HSE06 hybrid DFT run on a-In-Ga-O (In:Ga = 1:5) containing an F_i defect, site of a twofold-coordinated fluoride anion at charge -1, F–Ga and F–In distances of 1.98 and 2.23 Å respectively, Fermi energy at the conduction band edge, with respect to ½F2 (remark: a learned potential made the glass; not checked against measurements; one site in one model) finished: formation energy (charge -1) = -3.04 eV